* KYIn2Cl6 (space group R3), sheared by +3% between the [1-100] and [0001] axes: SCAN (remark: doubtful) electron effective mass 0.96 electron masses
* WS3 (space group Pbcn), at a pressure of 0.5 GPa: r2SCAN+D3(BJ) electron effective mass 0.38 electron masses
* Ca2WSeO8 (space group P2/c), uniaxially strained by +2.25% along [100]: DFT-r2SCAN electron effective mass 1.04 electron masses
* CSe2 (space group P42/mnm), at 3 GPa: mTASK electron effective mass 0.98 electron masses
* ordered Si0.1Ge0.9 (space group I-4m2): DFT-PBEsol (remark: doubtful: the gap is so narrow that the bands may be inverted) electron effective mass 0.12 electron masses
* Na2MnTeO6 (space group R3), spins ferromagnetic: TM (remark: doubtful) electron effective mass 1.13 electron masses
* Mg2Lu2O5 (space group P63/mmc): WC electron effective mass 0.37 electron masses
* C6H8B2O4 (space group P-1), biaxially strained by +2.4% in the (010) plane: mTASK electron effective mass 2.00 electron masses
* MgS (space group P3m1): DFT-PBEsol electron effective mass 0.25 electron masses
* Al3B2As4Sb (space group Cm): DFT-PBEsol electron effective mass 0.36 electron masses
* MoW3S7Te (space group P3m1): rVV10 (remark: doubtful: the gap is so narrow that the bands may be inverted) electron effective mass 0.46 electron masses
* Al7P5As2 (space group R3m): mTASK electron effective mass 0.32 electron masses